Simulation summary

When AlZr2B6 in No. 166 is calculated with BEEF-vdW, the density of states within about 0.4 eV of the Fermi level is 0.166 states/eV per atom, the shear modulus (Hill average) is 185.5 GPa, the Young's modulus (Hill average) is 434.7 GPa, the highest zone-centre vibration of the computed cell is 868.8 cm⁻¹, the energy of mixing from ZrB2 and AlB2 in the P6/mmm structure is 58.81 meV/atom and the Poisson's ratio (Hill average) is 0.172. When Mg2Rh2Ge in C2/m is calculated with N12, the density of states within about 0.4 eV of the Fermi level is 0.425 states/eV per atom.